r²SCAN predicts that the (100) surface of Y2Sc2Te3Se2S2 in P2/m has a surface energy γ of 0.36 J m-2. r2SCAN+rVV10 gives the (112) surface of BeI2 in I41/acd a surface energy γ of 0.21 J m-2. r2SCAN+U gives the K₂ZnV₂O₇ (0 1 0) surface in C2/c a surface energy γ of 0.31 J m-2. r2SCAN+rVV10 predicts that the Sc₂HfS₅ (1 0 0) surface in C2/m has a surface energy γ of 0.36 J m-2. r2SCAN+rVV10 predicts that the Cs₂TlAs₄P₃ (3 1 1̄) surface in Cc has a surface energy γ of 0.27 J m-2. r²SCAN predicts that the Ca₃Co₄Ge₄ (1 0 0) surface in I4̄3m has a surface energy γ of 1.37 J m-2. r²SCAN gives the PtAl₃O₆H₂ (0001) surface in P3̄m1 a surface energy γ of 0.71 J m-2. r²SCAN gives the (10-12) surface of W5B2C4 in P63/mmc a surface energy γ of 3.94 J m-2. r²SCAN gives the LaNiC₂ (1 0 0) surface in Amm2 (no spin) a surface energy γ of 1.55 J m-2. r²SCAN predicts that the GaP (0 1 0) surface in Cm has a surface energy γ of 0.84 J m-2. Experiment gives GaP (zinc-blende, F-43m) a surface energy of 1.9 J/m² ((110) face). r²SCAN predicts that the Cd₂Ge₂AsP₃ (3 1 0) surface in C2 (remark: may be polar) has a surface energy γ of 0.77 J m-2. r²SCAN predicts that the Ca₆La₆ScGa₆Al₆Hf₆SbO₄₈ (022̄1) surface in R3̄ (remark: may be polar) has a surface energy γ of 1.43 J m-2. r²SCAN gives the LiHf₃N₄ (1 1 0) surface in Pm3̄m a surface energy γ of 1.82 J m-2. r²SCAN gives the SrCu₂Be (0001) surface in R3̄m a surface energy γ of 0.94 J m-2. r²SCAN predicts that the CaMg₂WN₄ (2 3 0) surface in Pmn2₁ has a surface energy γ of 1.17 J m-2. r2SCAN+U predicts that the (11-2) surface of Cs7Cu7O12(O2)2 in C2/m (remark: may be polar) has a surface energy γ of 0.39 J m-2.